First-principles data

According to RPBE, Sb substituting for Si at the Σ9 (221)[1-10] symmetric tilt grain boundary in fluorite CoSi2 (one solute atom per 1.27 nm²) (remark: not checked against measurements) has a segregation energy at the most stable site, relative to a substitutional site in bulk CoSi₂ (negative = favorable segregation) of -0.60 eV. At the r²SCAN level, substitutional Co on the Si site at the Si-terminated CoSi₂(111)/Ru(0001) coincidence interface (substituting on the most open Si site, one antisite atom per 0.86 nm², matched at 7:13 surface cells, rotated by 5.2°, Ru strained by 2% and 2%) (remark: not checked against measurements; an idealized interface, with no sites tried inside the Ru; the antisite atom relaxes over 1 Å off that site) shows an E_seg relative to a substitutional site in bulk CoSi₂ (negative if bound) of 0.43 eV. At the PBEsol level, Si-site C at the coincidence heterointerface of CoSi₂(111) (Si termination) with Si₃N₄(0001) (β phase) (one solute atom per 0.49 nm², matched at 4:1 surface cells, rotated by 0°, Si3N4 strained by -1.2% and -1.2%) (remark: not checked against measurements; an idealized interface, with no sites tried inside the Si3N4) shows a segregation energy at the most stable site, relative to a substitutional site in bulk CoSi₂ (negative = favorable segregation) of -0.81 eV. According to r²SCAN, substitutional Al on the Si site at the Si-terminated CoSi₂(111)/Ti(0001) coincidence interface (substituting on the most compressed Si site, one solute atom per 0.86 nm², matched at 7:12 surface cells, rotated by 10.9°, Ti strained by -2.2% and -2.2%) (remark: not checked against measurements; an idealized interface, with no sites tried inside the Ti; the partner has distorted; the host has moments that may be an artifact; the interface was relaxed in a higher electronic state) has an E_seg relative to a substitutional site in bulk CoSi₂ (negative if bound) of 0.24 eV. According to r²SCAN, Cl substituting for Co at the coincidence interface of Si-terminated CoSi2(111) with N-terminated WC-type TaN(0001) (substituting on the most compressed Co site, one solute atom per 0.86 nm², matched at 7:12 surface cells, rotated by 10.9°, TaN strained by -2.2% and -2.2%) (remark: not checked against measurements; an idealized interface, with no sites tried inside the TaN; a lower structure may exist; the clean interface may be only metastable) has an E_seg relative to a substitutional site in bulk CoSi₂ (negative if bound) of -0.74 eV. According to r²SCAN, Co in place of Si at the coincidence phase boundary where Si-terminated CoSi₂(111) meets Si-terminated 3C-SiC(111) (substituting for Si 0.4 Å from the interface plane, one antisite atom per 1.10 nm², matched at 9:13 surface cells, rotated by 13.9°, SiC strained by 1.5% and 1.5%) (remark: not checked against measurements; an idealized interface, with no sites tried inside the SiC) has an E_seg relative to a substitutional site in bulk CoSi₂ (negative if bound) of -0.05 eV. At the r²SCAN level, S substituting for Co at the coincidence interface of Si-terminated CoSi2(111) with N-terminated wurtzite AlN(000-1) (substituting on the most compressed Co site, one solute atom per 1.10 nm², matched at 9:13 surface cells, rotated by 13.9°, AlN strained by 0.7% and 0.7%) (remark: not checked against measurements; an idealized interface, with no sites tried inside the AlN) shows an E_seg relative to a substitutional site in bulk CoSi₂ (negative if bound) of 0.57 eV. At the r²SCAN level, Cl substituting for Co at the coincidence interface of Si-terminated CoSi2(111) with bcc Ta(110) (substituting for Co 0.3 Å from the interface plane, one solute atom per 1.22 nm², matched at 5:8 surface cells, rotated by 24.7°, Ta strained by 0.5% and -1.5%) (remark: not checked against measurements; an idealized interface, with no sites tried inside the Ta; the solute relaxes over 1 Å off that site) shows an E_seg relative to a substitutional site in bulk CoSi₂ (negative if bound) of 0.21 eV.